Pca2₁ ZrO$_2$ with Y on 6.25% and Ta on 6.25% of the cation sites, (001)-oriented film at 0% biaxial strain, single Zr$_{28}$Y$_2$Ta$_2$O$_{64}$ special quasirandom structure | r2SCAN+rVV10 | average Bader charge of Y 2.25 e | average Bader charge of Zr 2.69 e | average Bader charge of Ta 3.04 e | average Bader charge of O -1.34 e
adsorbed HF on Mo(321) | detailed balance with unit sticking on r2SCAN+rVV10//rev-vdW-DF2 (remark: the same calculation in rev-vdW-DF2 missed its lab check on binding energies) | log10 of the rate constant for desorption in s⁻¹ at 200 °C 7.6 | log10 of the rate constant for desorption in s⁻¹ at 300 °C 8.8 | log10 of the rate constant for desorption in s⁻¹ at 400 °C 9.6